First-principles data

CdAs₂ in I4₁22 was studied in PBEsol, where its lowest optical phonon at the zone centre (negative if imaginary) equals 47.45 cm⁻¹.
Within rVV10, 2H-VS₂ is found to have a lowest optical phonon at the zone centre (negative if imaginary) of 28.93 cm⁻¹.
AgCoIn₂Bi₂ in F222 was studied in PBEsol, where its lowest optical phonon at the zone centre (negative if imaginary) equals 27.70 cm⁻¹.
Cu2Ga2Se3S in C2 (at 4 GPa) was studied in LDA, where its lowest optical phonon at the zone centre (negative if imaginary) equals 63.27 cm⁻¹.
SrMo₂Si₂C in P4/mmm (+1.2% shear deformation between [100] and [001]) was studied in PBEsol, where its lowest optical phonon at the zone centre (negative if imaginary) equals 138.5 cm⁻¹.
Within PBEsol, ZnAl₂SeTe₃ in P1 (-2.25% strain along the [001] axis, no transverse cell relaxation) is found to have a lowest optical phonon at the zone centre (negative if imaginary) of 61.87 cm⁻¹, a mean electronic relative permittivity of 8.386 and a long-wavelength refractive index (mean over directions) of 2.896.
Within r2SCAN+D3(BJ), TiMo2Se6 in P3m1 is found to have a lowest optical phonon at the zone centre (negative if imaginary) of 21.37 cm⁻¹.
Within r2SCAN, RuAu₃ in Pm3̄m is found to have a lowest optical phonon at the zone centre (negative if imaginary) of 81.76 cm⁻¹.
Within PBEsol, Rb2NaZnF6 in Fm-3m is found to have a lowest optical phonon at the zone centre (negative if imaginary) of 80.82 cm⁻¹.
Within PET-MAD-S 1.6 (machine-learned potential), ScAuAg in I4mm is found to have a lowest optical phonon at the zone centre (negative if imaginary) of 107.4 cm⁻¹.
TaAg₂In in P2/m was studied in PBEsol, where its lowest optical phonon at the zone centre (negative if imaginary) equals 12.58 cm⁻¹.
V₂H in C222 was studied in HSE06, where its lowest optical phonon at the zone centre (negative if imaginary) equals 225.2 cm⁻¹.
Within HSE06, Cu₃BiS₄ in P4̄3m is found to have a lowest optical phonon at the zone centre (negative if imaginary) of 70.27 cm⁻¹.
W₂RuNi in Pmm2 was studied in SOGGA11, where its lowest optical phonon at the zone centre (negative if imaginary) equals 61.45 cm⁻¹.
GaSbSeTe2 in C2/m was studied in r2SCAN+D3(BJ), where its lowest optical phonon at the zone centre (negative if imaginary) equals 20.33 cm⁻¹.
Within PBEsol, ZrTiSi in I4/mmm (ε_biax = +2.4% in the (001) plane, all other strains zero) is found to have a lowest optical phonon at the zone centre (negative if imaginary) of 131.3 cm⁻¹.
Heusler-type Mn₃Si (-3.6% strain along the [001] axis, no transverse cell relaxation) was studied in PBEsol, where its lowest optical phonon at the zone centre (negative if imaginary) equals 235.5 cm⁻¹.
Within PBEsol, HgMoO₄ in C2/c (ε_biax = +1.2% in the (100) plane) is found to have a lowest optical phonon at the zone centre (negative if imaginary) of 59.61 cm⁻¹, a mean electronic relative permittivity of 5.384 and a long-wavelength refractive index (mean over directions) of 2.320.
Mg3Sc4Rh in P4/mmm was studied in SevenNet-l3i5 (machine-learned potential), where its lowest optical phonon at the zone centre (negative if imaginary) equals 50.82 cm⁻¹.
Within HSE06, HfRu₄Pt in F4̄3m is found to have a lowest optical phonon at the zone centre (negative if imaginary) of -106.5 cm⁻¹.
ordered In₀.₆Al₀.₄P₀.₆As₀.₄ in Imm2 was studied in PBEsol, where its lowest optical phonon at the zone centre (negative if imaginary) equals 45.14 cm⁻¹.
CdSn3O4 in Amm2 (+2% biaxial strain in the (001) plane, other dimensions held) was studied in r2SCAN+D3(BJ), where its lowest optical phonon at the zone centre (negative if imaginary) equals 74.64 cm⁻¹.
CoTe in P6₃/mmc was studied in r2SCAN, where its lowest optical phonon at the zone centre (negative if imaginary) equals 102.7 cm⁻¹.
MnGa in P2₁3 (pressure: 15 GPa) was studied in HSE06, where its lowest optical phonon at the zone centre (negative if imaginary) equals 29.79 cm⁻¹.
ordered In₀.₅Ga₀.₅BiS in Cm (+2.25% shear deformation between [001] and [010]) was studied in HSE06+D3(BJ), where its lowest optical phonon at the zone centre (negative if imaginary) equals 47.70 cm⁻¹.
MgNb₂O₅ in Cmcm (with the lattice vectors of MgTi₂O₅) was studied in r2SCAN, where its lowest optical phonon at the zone centre (negative if imaginary) equals -341.6 cm⁻¹.
InSnSb₂ in Cmmm was studied in PBEsol, where its lowest optical phonon at the zone centre (negative if imaginary) equals -26.19 cm⁻¹.
In experiments on unstrained BiVO4 (phase not stated), the refractive index is 2.45 (single crystal, at 670 nm, mean refractive index). Within r2SCAN+D3(BJ), tetragonal scheelite BiVO₄ (uniaxial [001] strain of +2%) is found to have a lowest optical phonon at the zone centre (negative if imaginary) of 57.58 cm⁻¹, a mean electronic relative permittivity of 6.421, a long-wavelength refractive index (mean over directions) of 2.534 and a birefringence (extraordinary less ordinary index) of -0.208.
NaGaP₂Se₃S₃ in P1 was studied in r2SCAN+D3(BJ), where its lowest optical phonon at the zone centre (negative if imaginary) equals 59.07 cm⁻¹.
Within PBEsol, ordered Ru₂NiAl₀.₅In₂.₅ in I4/mmm is found to have a lowest optical phonon at the zone centre (negative if imaginary) of 70.33 cm⁻¹.
ordered Cd₀.₂₅Hg₀.₅Zn₀.₂₅Te in P4̄m2 (ε_biax = +2% in the (110) plane) was studied in PBEsol, where its lowest optical phonon at the zone centre (negative if imaginary) equals 24.02 cm⁻¹.
Mg₃V₂O₈ in Cmce (ε_biax = +1.5% in the (100) plane, all other strains zero) was studied in r2SCAN, where its lowest optical phonon at the zone centre (negative if imaginary) equals 144.3 cm⁻¹, its mean electronic relative permittivity equals 3.529 and its long-wavelength refractive index (mean over directions) equals 1.879.